Ni3In2Sb [P-6m2], (0001)-oriented surface by the study of adsorption in HSE06+D4 (starting from r2SCAN's structures) => E_ads(H) from HSE06+D4 -1.07 eV, E_ads(S) from HSE06+D4 -2.28 eV, E_ads(H) − E_ads(S) (HSE06+D4) 1.21 eV
MnP-type PtGe [Pnma], (011) surface by the study of adsorption in HSE06+D4 (starting from r2SCAN's structures) => E_ads(H) from HSE06+D4 -0.37 eV, energy of adsorption of CO from the D4-corrected HSE06 hybrid functional -0.82 eV, E_ads(H) − E_ads(CO) (HSE06+D4) 0.45 eV
La2Pt8As [Amm2], (010)-oriented surface by the study of adsorption in HSE06+D4 (starting from r2SCAN's structures) => E_ads(H) from HSE06+D4 -1.13 eV
Ni2Sn [I4/mmm], (001)-oriented surface by the study of adsorption in HSE06+D4 (starting from r2SCAN's structures) => E_ads(H) from HSE06+D4 -0.04 eV, energy of adsorption of CO from the D4-corrected HSE06 hybrid functional -1.61 eV, E_ads(H) − E_ads(CO) (HSE06+D4) 1.57 eV
Ni5CuGe2 [I4/mmm], (101)-oriented surface by the study of adsorption in HSE06+D4 (starting from r2SCAN's structures) (remark: on one of two sides that nearly tie) => E_ads(H) from HSE06+D4 -1.02 eV, energy of adsorption of CH3 from the D4-corrected HSE06 hybrid functional 0.01 eV, E_ads(H) − E_ads(CH3) (HSE06+D4) -1.03 eV
MnFe2S4 [I-4], (001)-oriented surface, slab: large by the study of adsorption in HSE06+D4 (starting from r2SCAN's structures) => E_ads(H) from HSE06+D4 -0.54 eV
Ag5Cl [P-3m1], (0001)-oriented surface by the study of adsorption in HSE06+D4 (starting from r2SCAN's structures) => E_ads(H) from HSE06+D4 0.03 eV, energy of adsorption of CO from the D4-corrected HSE06 hybrid functional -0.24 eV, E_ads(H) − E_ads(CO) (HSE06+D4) 0.27 eV
MgMo9Zn7Al18Ge [P1], (100)-oriented surface by the study of adsorption in HSE06+D4 (starting from r2SCAN's structures) (remark: on one of two sides that nearly tie) => E_ads(H) from HSE06+D4 -0.63 eV, E_ads(H) − E_ads(N) (HSE06+D4) 0.90 eV
TaPt9In2 [P-3m1], (0001) surface by the study of adsorption in HSE06+D4 (starting from r2SCAN's structures) => E_ads(H) from HSE06+D4 -0.88 eV, E_ads(S) from HSE06+D4 -1.67 eV, E_ads(H) − E_ads(S) (HSE06+D4) 0.79 eV
NiGe [Cmcm], (010)-oriented surface by the study of adsorption in HSE06+D4 (starting from r2SCAN's structures) => E_ads(H) from HSE06+D4 0.26 eV, E_ads(S) from HSE06+D4 -0.92 eV, E_ads(H) − E_ads(S) (HSE06+D4) 1.18 eV
Hf2Ge2PS [P4/nmm], (001) surface by the study of adsorption in HSE06+D4 (starting from r2SCAN's structures) => E_ads(H) from HSE06+D4 0.83 eV, energy of adsorption of CO from the D4-corrected HSE06 hybrid functional -0.65 eV, E_ads(H) − E_ads(CO) (HSE06+D4) 1.48 eV
PtIn [P6/mmm], (0001) surface by the study of adsorption in HSE06+D4 (starting from r2SCAN's structures) => E_ads(H) from HSE06+D4 -0.70 eV
Ba5Nb3O13 [P63/m], (0001)-oriented surface by the study of adsorption in HSE06+D4 (starting from r2SCAN's structures) => E_ads(H) from HSE06+D4 -2.78 eV
PdPbSn [Cmce], (100) surface by the study of adsorption in HSE06+D4 (starting from r2SCAN's structures) => E_ads(H) from HSE06+D4 0.31 eV, energy of adsorption of CO from the D4-corrected HSE06 hybrid functional -0.91 eV, E_ads(H) − E_ads(CO) (HSE06+D4) 1.22 eV
ZnInGaS4 [I-4], (110)-oriented surface by the study of adsorption in HSE06+D4 (starting from r2SCAN+rVV10's structures) => E_ads(H) from HSE06+D4 0.36 eV
CoNi2Si6 [P-3m1], (0001)-oriented surface by the study of adsorption in HSE06+D4 (starting from r2SCAN's structures) => E_ads(H) from HSE06+D4 0.00 eV, E_ads(S) from HSE06+D4 -0.91 eV, E_ads(H) − E_ads(S) (HSE06+D4) 0.91 eV
Zr12BC6N5 [P-3m1], (01-11)-oriented surface by the study of adsorption in HSE06+D4 (starting from r2SCAN's structures) => E_ads(H) from HSE06+D4 -0.73 eV, E_ads(N) from HSE06+D4 -0.99 eV, E_ads(H) − E_ads(N) (HSE06+D4) 0.26 eV
V2Se9 [C2/c], (010) surface by the study of adsorption in HSE06+D4 (starting from r2SCAN+rVV10's structures) => E_ads(H) from HSE06+D4 0.93 eV
Sr5CaSi2O10 [P4cc], (102)-oriented surface by the study of adsorption in HSE06+D4 (starting from r2SCAN's structures) (remark: on one of two sides that nearly tie; at this coverage) => E_ads(H) from HSE06+D4 0.15 eV
Pt2GeAsSe2 [P21], (001)-oriented surface by the study of adsorption in HSE06+D4 (starting from r2SCAN's structures) => E_ads(H) from HSE06+D4 -0.35 eV, E_ads(S) from HSE06+D4 0.54 eV, E_ads(H) − E_ads(S) (HSE06+D4) -0.89 eV
Al4Nb3O14 [P-1], (010)-oriented surface by the study of adsorption in HSE06+D4 (starting from r2SCAN's structures) => E_ads(H) from HSE06+D4 -3.35 eV
Co2Sn3Te3 [R-3], (10-11)-oriented surface by the study of adsorption in HSE06+D4 (starting from r2SCAN+rVV10's structures) => E_ads(H) from HSE06+D4 -0.23 eV
Zr32BC24N7 [P4/mmm], (001)-oriented surface by the study of adsorption in HSE06+D4 (starting from r2SCAN's structures) => E_ads(H) from HSE06+D4 -0.64 eV, E_ads(N) from HSE06+D4 -1.09 eV, E_ads(H) − E_ads(N) (HSE06+D4) 0.45 eV
Ti2Al2N [P-3m1], (0001)-oriented surface by the study of adsorption in HSE06+D4 (starting from r2SCAN's structures) => E_ads(H) from HSE06+D4 -0.13 eV, E_ads(N) from HSE06+D4 -2.09 eV, E_ads(H) − E_ads(N) (HSE06+D4) 1.95 eV
MgPt2Al2 [P-3m1], (01-11) surface by the study of adsorption in HSE06+D4 (starting from r2SCAN's structures) => E_ads(H) from HSE06+D4 -0.54 eV
ZnAl2SnAs4 [I-42m], (102)-oriented surface, slab: large by the study of adsorption in HSE06+D4 (starting from r2SCAN's structures) => E_ads(H) from HSE06+D4 -0.17 eV
Pd3Sn2S2 [R-3m], (0001) surface by the study of adsorption in HSE06+D4 (starting from r2SCAN's structures) => E_ads(H) from HSE06+D4 0.07 eV, energy of adsorption of CO from the D4-corrected HSE06 hybrid functional -0.35 eV, E_ads(H) − E_ads(CO) (HSE06+D4) 0.42 eV
Hf3TaSi4As4 [P4mm], (001) surface by the study of adsorption in HSE06+D4 (starting from r2SCAN's structures) => E_ads(H) from HSE06+D4 -0.53 eV, energy of adsorption of OH from the D4-corrected HSE06 hybrid functional 0.05 eV, E_ads(H) − E_ads(OH) (HSE06+D4) -0.59 eV
BaTiSb2 [I-42d], (110)-oriented surface by the study of adsorption in HSE06+D4 (starting from r2SCAN's structures) (remark: at this coverage) => E_ads(H) from HSE06+D4 -0.57 eV
Ni3Sn8 [P4/mmm], (001)-oriented surface by the study of adsorption in HSE06+D4 (starting from r2SCAN's structures) => E_ads(H) from HSE06+D4 0.39 eV
Hf2TaMoC4 [P63/mmc], (10-10)-oriented surface by the study of adsorption in HSE06+D4 (starting from r2SCAN's structures) => E_ads(H) from HSE06+D4 -0.92 eV, E_ads(N) from HSE06+D4 -1.20 eV, E_ads(H) − E_ads(N) (HSE06+D4) 0.28 eV
La2Pd4Ga3 [Cmce], (021)-oriented surface by the study of adsorption in HSE06+D4 (starting from r2SCAN's structures) => E_ads(H) from HSE06+D4 -0.73 eV, energy of adsorption of CO from the D4-corrected HSE06 hybrid functional -1.59 eV, E_ads(H) − E_ads(CO) (HSE06+D4) 0.87 eV